trigonal NiGe<sub>3</sub> [P-3m1, #164] was studied in r²SCAN, where its crystallographic density D<sub>x</sub> equals 6.32 g/cm³, its formation energy with respect to competing phases equals 59 meV/atom, its cohesion energy equals 4.15 eV per atom and its N(E<sub>F</sub>) equals 0.19 per eV per atom. Within r²SCAN, an orthorhombic Ni<sub>5</sub>ZrO<sub>4</sub>(BO<sub>3</sub>)<sub>2</sub>(100) slab [Pmc2<sub>1</sub>, #26] is found to have an E<sub>surf</sub> of 1.1 J/m².